First-principles data

We ran LDA on Zn$_{5}$Se$_{4}$Te(11-20) (space group R3m, rhombohedral) (8.0 Å film) and found that its nearest-neighbor distance averaged over all atoms is 2.392 Å, its slab thickness between the outermost nuclei is 6.993 Å and its minimum distance between any two atoms is 2.359 Å. When Sc$_{3}$In$_{2}$N$_{5}$ (space group C2/m, monoclinic) is calculated with PBEsol, the static dielectric constant is 44.0.